Computed values

Compound & Space group & Method & Remark & Formation energy [eV/atom] \\
\hline
Cu$_2$TlAlSe$_4$ & Ama2 & r²SCAN & - & -0.49 \\
Cu2ZnSiS2Te2 & C2 & r²SCAN & - & -0.42 \\
FeCoNi4Zn2C2 & I4/mmm & PET-OMat-S (machine-learned potential) & - & -0.07 \\
Ti$_3$Au$_5$ & P4/mmm & SevenNet-0 (machine-learned potential) & - & -0.44 \\
Fe$_3$Al$_5$ & P4/mmm & RPA@PBEsol & doubtful: it includes the strain energy of another functional's geometry & -0.28 \\
Rh2MnIn & P4/mmm & SCAN & doubtful: it includes the strain energy of another functional's geometry & -0.48 \\
MgK$_2$SiTeSe$_3$ & Cm & PBEsol+SOC & doubtful: it includes the strain energy of another functional's geometry & -0.93 \\
BaIrPtSe6 & P312 & r²SCAN & - & -0.57 \\
HgSnGePAs & Pm & PBEsol & - & 0.01 \\
Au$_8$Zn$_2$Ga & C2/m & PET-MAD-S 1.6 (machine-learned potential) & - & -0.12 \\
LiVTe$_2$ & P$\bar{6}$m2 & PBEsol & - & -0.42 \\
SrAuTeF & P4/nmm & PBEsol & - & -1.84 \\
K$_2$FeSe$_2$ & Ibam & PET-OMat-S (machine-learned potential) & - & -0.80 \\
Sn$_3$Ge$_3$Se$_2$Te$_4$ & Cm & rev-vdW-DF2 & - & -0.25 \\
V$_3$Ni$_2$ & C2/c & PBEsol & - & -0.07 \\
ordered Hg$_{0.2}$Cd$_{0.8}$Te & R3m & PET-MAD-S 1.6 (machine-learned potential) & - & -0.51 \\
TaCo$_2$Al$_5$ & I4/mmm & r²SCAN+rVV10 & - & -0.43 \\
V$_3$As$_2$ & P4/m & r²SCAN & doubtful & -0.60 \\
TaPd$_2$Au & R$\bar{3}$m & RPA@r²SCAN & - & -0.19 \\
NiAuAg$_3$In & P$\bar{6}$m2 & TM & - & 0.03 \\
IrRhIn$_4$ & P4/mmm & MS-B86bl & - & -0.23 \\
antiperovskite Ti$_3$InN & - & PBEsol & - & -1.00 \\
Cr$_3$W$_6$Mo$_2$ & C2/m & PBEsol & - & 0.09 \\
MgRuPtIn & P4/mmm & SevenNet-0 (machine-learned potential) & doubtful: it relaxed to a cell whose proportions differ from the given one's by over 8% & -0.35 \\